First-principles data

crystal & space group & functional & result \\
\hline
half-Heusler ZrIrAs & - & the RPA on a second structure type (on r2SCAN's orbitals) & relative energy ΔE of the ZrBeSi structure type (RPA) 231 meV atom⁻¹ \\
half-Heusler ScNiSb & - & the RPA on a second structure type (on r2SCAN's orbitals) & relative energy ΔE of the ZrBeSi structure type (RPA) 252 meV atom⁻¹; magnitude of the RPA energy difference from the ZrBeSi-type phase 252 meV atom⁻¹ \\
cubic ZrAgIn & F4̄3m, #216 & the RPA on a second structure type (on r2SCAN's orbitals) & relative energy ΔE of the ZrBeSi structure type (RPA) -137 meV atom⁻¹ \\
ZrRhBi & F-43m & the RPA on a second structure type (on r2SCAN's orbitals) & relative energy ΔE of the ZrBeSi structure type (RPA) 302 meV atom⁻¹; magnitude of the RPA energy difference from the ZrBeSi-type phase 302 meV atom⁻¹ \\
half-Heusler ScAuPb & - & the RPA on a second structure type (on r2SCAN's orbitals) & relative energy ΔE of the ZrBeSi structure type (RPA) 107 meV atom⁻¹; magnitude of the RPA energy difference from the ZrBeSi-type phase 107 meV atom⁻¹ \\
half-Heusler NbCoSn & - & the RPA on a second structure type (on r2SCAN's orbitals) & relative energy ΔE of the ZrBeSi structure type (RPA) 245 meV atom⁻¹ \\